Simulation summary

Within PBEsol ΔSCF on r2SCAN+rVV10 geometries, a surface Ti atom (bonded to H and 5 N, and to Si of the adsorbate; 0.1 Å below the adsorbate-free surface's top heavy atom) beside the adsorbed product of the step SiH4 → SiH3* + H* on TiN(100) (clean surface) (coverage 0.86 per nm²) (remark: its lab check passed, but had no case like this; the program warned about the relaxation's electronic state; the product may have lower forms) is found to have a core-level Ti 2p3/2 binding-energy shift (relative to the substrate's own line) of 0.11 eV.